orthorhombic Ga$_{5}$P$_{3}$Se$_{2}$S (Pmm2, #25) by r²SCAN → highest lattice vibrational frequency 420 1/cm, highest zone-centre LO frequency 420 1/cm, mean vibrational frequency 219 1/cm, Debye temperature from the mean phonon frequency 420 K, widest phononic band gap 71 1/cm, zero-point energy 40.7 meV/atom
orthorhombic Pt$_{2}$GaCrO$_{8}$ (Cmmm, #65) by r²SCAN (remark: may be too low, without LO-TO splitting) → highest lattice vibrational frequency 763 1/cm
orthorhombic CsGdCdSe$_{3}$ (Cmcm, #63) by r²SCAN+rVV10 → highest lattice vibrational frequency 216 1/cm, highest zone-centre LO frequency 216 1/cm, mean vibrational frequency 110 1/cm, Debye temperature from the mean phonon frequency 211 K, widest phononic band gap 0 1/cm, zero-point energy 20.5 meV/atom
monoclinic tin sesquiselenide (Sn$_{2}$Se$_{3}$) (Cc, #9) by r²SCAN+rVV10 → highest lattice vibrational frequency 254 1/cm, highest zone-centre LO frequency 253 1/cm, mean vibrational frequency 119 1/cm, Debye temperature from the mean phonon frequency 228 K, widest phononic band gap 24 1/cm, zero-point energy 22.1 meV/atom
layered lithium cobalt dioxide (R$\bar{3}$m, #166) by r²SCAN+U → highest lattice vibrational frequency 712 1/cm, highest zone-centre LO frequency 712 1/cm, mean vibrational frequency 434 1/cm, Debye temperature from the mean phonon frequency 833 K, widest phononic band gap 0 1/cm, zero-point energy 80.8 meV/atom
cubic MgNi$_{2}$Sn (Fm$\bar{3}$m, #225) by r²SCAN → highest lattice vibrational frequency 294 1/cm, mean vibrational frequency 170 1/cm, Debye temperature from the mean phonon frequency 327 K, widest phononic band gap 94 1/cm, zero-point energy 31.7 meV/atom, mass-specific isochoric heat capacity at 298 K 0.359 J/(g K)
orthorhombic hafnium pentatelluride (HfTe$_{5}$) (Cmcm, #63) by r²SCAN+rVV10 (remark: may be too low, without LO-TO splitting) → highest lattice vibrational frequency 210 1/cm
cubic Ba$_{2}$AuBi (Fm$\bar{3}$m, #225) by r²SCAN+rVV10 → highest lattice vibrational frequency 111 1/cm, highest zone-centre LO frequency 107 1/cm, mean vibrational frequency 61 1/cm, Debye temperature from the mean phonon frequency 117 K, widest phononic band gap 0 1/cm, zero-point energy 11.4 meV/atom